| Compound | Symmetry | Case | Theory | Heat of solution of Cr [eV] | Heat of solution of Cr at saturation [eV] | Change of volume by one atom of Cr [Å³] |
|---|---|---|---|---|---|---|
| NTiZr2 | Immm, #71 | dilute Cr dopant | PBEsol | 1.12 | 1.22 | -4.6 |
| Hf4InN | P2/m, #10 | dilute Cr dopant | r2SCAN | 0.76 | 0.76 | -3.3 |
| C6NbTa5 | C2/m, #12 | dilute Cr dopant | r2SCAN | 0.10 | 0.11 | -2.9 |